Within LAK on r2SCAN geometries, an O atom (bonded to 2 In, 1 Ga and 1 Zn at 1.86 to 2.30 Å) in a-InGaZnO4 (cooling rate 270 K/ps) (defect-free quenched configuration #1) (remark: such values missed their lab check; a learned potential made the glass) is found to have a ¹⁷O quadrupolar coupling constant C_Q of -2.03 MHz.